DFT results

At the scalar-relativistic LDA level, an isolated pair of neutral Ca and Cd atoms (lowest electronic state found, classical scattering by the repulsive part of the potential, by centre-of-mass energy) (remark: not checked against measurements) shows a momentum-transport cross section for collisions at 100 eV of 4.27 Å², a momentum-transport cross section for collisions at 300 eV of 2.55 Å², a momentum-transport cross section for collisions at 1000 eV of 1.37 Å² and a momentum-transport cross section for collisions at 3000 eV of 0.689 Å².

According to scalar-relativistic LDA, an isolated neutral H–Ni atom pair (lowest-energy state found, classical scattering from the repulsive branch, as a function of c.m. collision energy) (remark: not checked against measurements) has a momentum-transport cross section for collisions at 100 eV of 0.713 Å², a momentum-transport cross section for collisions at 300 eV of 0.341 Å², a momentum-transport cross section for collisions at 1000 eV of 0.123 Å² and a momentum-transport cross section for collisions at 3000 eV of 0.0368 Å².

At the scalar-relativistic MP2 level, an isolated neutral Ne–Nb atom pair (lowest-energy state found, classical scattering from the repulsive branch, as a function of c.m. collision energy) (remark: not checked against measurements) shows a momentum-transport cross section for collisions at 100 eV of 3.09 Å², a momentum-transport cross section for collisions at 300 eV of 1.77 Å², a momentum-transport cross section for collisions at 1000 eV of 0.900 Å² and a momentum-transport cross section for collisions at 3000 eV of 0.413 Å².

At the scalar-relativistic ωB97M-V level, an isolated neutral C–Al atom pair (lowest-energy state found, classical scattering from the repulsive branch, as a function of c.m. collision energy) (remark: not checked against measurements) shows a momentum-transport cross section for collisions at 100 eV of 1.75 Å², a momentum-transport cross section for collisions at 300 eV of 0.867 Å², a momentum-transport cross section for collisions at 1000 eV of 0.358 Å² and a momentum-transport cross section for collisions at 3000 eV of 0.126 Å².